First-principles data

Nb₃Ir in Pm-3n, cubic, Pd_Nb, 1-in-24 replacement | PET-MAD-S 1.6 (machine-learned potential) | substitution energy: 0.19 eV
Au₃Ag₂Zn₂ in C2/m, monoclinic, Al_Zn, 1-in-8 replacement | hybrid DFT (HSE06) (remark: doubtful: it includes the strain energy of another functional's geometry) | substitution energy: -0.24 eV
eulytite (Bi₄Si₃O₁₂), Be_Si, 1-in-6 replacement | r²SCAN+rVV10 | substitution energy: 5.96 eV
YbRh₆P₄ in P3, trigonal, Se_P (9-fold site), 1-in-12 replacement | SevenNet-0 (machine-learned potential) (remark: doubtful) | substitution energy: 1.96 eV
LiBi₃O₄At₂ in C2, monoclinic, N_O, 1-in-12 replacement | MS-PBEl (remark: doubtful: it includes the strain energy of another functional's geometry) | substitution energy: 4.15 eV
Zn₂PN₃ in Cmc2₁, orthorhombic, Se_P, 1-in-6 replacement | PET-OMat-S (machine-learned potential) | substitution energy: 5.68 eV
ordered HfSe₁.₈Te₀.₂ in P3m1, trigonal, Sb_Se (site 1 of 9), 1-in-27 replacement | HSE06+D3(BJ) (remark: doubtful: it includes the strain energy of another functional's geometry) | substitution energy: 3.08 eV
beta-B₃Si, Ni_Si (site 1 of 2), 1-in-8 replacement | SOGGA11 (remark: doubtful: it includes the strain energy of another functional's geometry) | substitution energy: 2.09 eV
SeO₂ in Pmc2₁, orthorhombic, Al_Se (site 2 of 2), 1-in-8 replacement | PBEsol+D3 (remark: doubtful: it includes the strain energy of another functional's geometry) | substitution energy: -3.69 eV
RuAsO₄ in I4₁md, tetragonal, S_O (next to 2 As and 1 Ru), 1-in-16 replacement | DFT (r2SCAN) | substitution energy: 3.20 eV
HfTaSe₂Te₂ in P2/m, monoclinic, Bi_Hf, 1-in-4 replacement | DFT (r2SCAN) (remark: doubtful: it includes the strain energy of another functional's geometry) | substitution energy: 3.37 eV
YRh₄CuGa₂ in P4/mmm, tetragonal, Sn_Ga (14-fold site), 1-in-8 replacement | hybrid DFT (HSE06) (remark: doubtful: it includes the strain energy of another functional's geometry) | substitution energy: -0.26 eV
KV₃O₈ in P2₁/m, monoclinic, Li_K, 1-in-4 replacement | r²SCAN+D3(BJ) | substitution energy: 0.88 eV
AgIn₃P₂Te₂ in P-4m2, tetragonal, Si_P, 1-in-8 replacement | DFT (r2SCAN) | substitution energy: 1.31 eV
AgCu in R-3m, rhombohedral, Ir_Cu, 1-in-16 replacement | DFT-PBEsol | substitution energy: 0.61 eV
wurtzite-stannite Cu₂CdGeS₄ in Pmn2₁, orthorhombic, Br_S (site 2 of 3), 1-in-16 replacement | MACE-MPA-0 (machine-learned potential) | substitution energy: 0.40 eV
MgZrRhIn in F-43m, cubic, Ta_Zr, 1-in-16 replacement | DFT (r2SCAN) (remark: doubtful) | substitution energy: 1.54 eV
Ga2AlAs3 in I-4m2, Si substituting for Ga, under -1.2% of biaxial strain in the (001) plane, 1 in 10 | DFT-PBEsol | substitution energy: 1.39 eV
InGa₅Sb₆ in P1, triclinic, Cd_In, 1-in-4 replacement | PET-OMat-S (machine-learned potential) | substitution energy: 0.29 eV
SC16 GaAs, Te_Ga, 1-in-32 replacement | DFT (r2SCAN) (remark: doubtful) | substitution energy: 2.14 eV
Ta₃AlC₂ in P6₃/mmc, hexagonal, vanadium replacing Ta (3-fold site), 1-in-24 replacement | DFT-PBEsol | substitution energy: 0.25 eV
CsSnTe2S in P-1, Sb substituting for S, 1 in 6 | PBEsol+D3 (remark: doubtful: it includes the strain energy of another functional's geometry) | substitution energy: 2.01 eV
ordered Mg₀.₅Zn₀.₅O in Pm, monoclinic, N_O (site 2 of 6), 1-in-16 replacement | DFT (r2SCAN) | substitution energy: 5.65 eV
Chevrel-phase NaMo₆Se₈, P_Se (next to 4 Mo), 1-in-16 replacement | SevenNet-l3i5 (machine-learned potential) | substitution energy: 0.25 eV